According to EAM (force field), Co₃Ag₂Cu₂ (C2/m) (remark: without LO-TO splitting) has an ω_max(Γ) of 266 cm⁻¹.

According to LDA (VWN), krypton (Kr) (Im-3m) (remark: doubtful: it includes the strain energy of another functional's geometry) has a structural energy difference ΔE relative to the hcp phase of 0.49 meV/atom.

At the PET-OMat-S (machine-learned potential) level, PbMn₂Cl₆ (P-31m) shows a B0 of 34 GPa.

According to hybrid DFT (HSE06), Pb₂CaB₆O₁₂ (R-3) (under biaxial strain of -2.25% in the (0001) plane) has a theoretical energy band gap of 5.49 eV.

According to SevenNet-0 (machine-learned potential), Ca₂HfBiO₆ (C2/m) has a ΔEf of -2.59 eV atom⁻¹.

At the DFT-PBEsol level, MgAgZn2Se4 (C2) shows a density of states N(E) averaged over approximately EF ± 0.4 eV of 0.558 states/eV per atom and an energy relative to the I-42m ordering of -0.806 meV/atom.

According to DD-r²SCANH, SrPbZn₂O₂S₂ (P3m1) (-2.4% uniaxial strain parallel to [11-20]) has a theoretical smallest direct gap of 3.743 eV and a median of the optical transition energies of 7.531 eV.

According to DFT-PBEsol, Y₃MnAl₃SiGe (P-6) ((0001)-layered antiferromagnetic order) has a density of states N(E) averaged over approximately EF ± 0.4 eV of 0.446 states/eV per atom, a maximum local spin moment of 2.446 μB and an energy relative to the FM-initialized state of -73.20 meV per Mn atom.

According to DFT-PBEsol, RhCo₃Ni₂Ga₆ (I4/mmm) has a B0 of 188 GPa.

According to SevenNet-0 (machine-learned potential), Ru₅Rh (C2/m) has an atomic volume of 14.0 Å³/atom.

According to r²SCAN+SOC, MgHf3N (Pm-3m) has a density of states N(E) averaged over approximately EF ± 0.2 eV of 0.561 states/eV per atom.

According to DFT (LDA), Ag₄TeSeS₆ (P1) (remark: doubtful: it includes the strain energy of another functional's geometry) has a ΔEf of -0.03 eV atom⁻¹.

At the DFT (r2SCAN) level, L10 FeNi (external pressure of 8 GPa) (remark: without LO-TO splitting) shows an ω_max(Γ) of 330 cm⁻¹.

According to LAK, Ti4CrMoNi2 (P4/mmm) (remark: doubtful: it includes the strain energy of another functional's geometry) has a ΔEf of -0.09 eV atom⁻¹.

At the DFT (r2SCAN) level, V₂Pd (Cmmm) shows a ΔEf of -0.06 eV atom⁻¹.

At the DFT-PBEsol level, barium ruthenate (BaRuO₃) (P2₁/m) shows a Hill-averaged shear modulus GH of 60.42 GPa, a polycrystalline Young's modulus (Hill) of 157.2 GPa, a Poisson's ratio (Voigt–Reuss–Hill average) of 0.301, a longitudinal wave speed cL in a polycrystal of 5.504 km s⁻¹ and an aggregate shear-wave velocity VS of 2.937 km s⁻¹.